Simulation summary

compound & case & method & remark & C 1s core-level binding energy shift relative to substitutional C on the Si site in charge state 0 [eV] \\
\hline
alpha-quartz silicon dioxide & C-As pair (C$_{Si}$–As$_{Si}$), charge +1, atom: C with 3 O at 1.28 to 1.29 Å, part of the defect & PBEsol ΔSCF on r2SCAN geometries & such values missed their lab check; less sure, as charge may have moved towards the hole & 0.73 \\